Crystal & Space group & Case & Functional & net magnetization [Bohr magnetons per atom] \\
\hline
CsUAuTe3 & Cmcm & +1.2% biaxial strain in the (010) plane & PBEsol & 0.33 \\
PdPtCo$_6$ & Fm$\bar{3}$m & - & v2-sregTM & 1.42 \\
MoPbF$_6$ & P312 & +3% [0001] uniaxial strain & LAK & 0.25 \\
VOF2 & Imm2 & spins up-down-up-down & B3LYP & 0.00 \\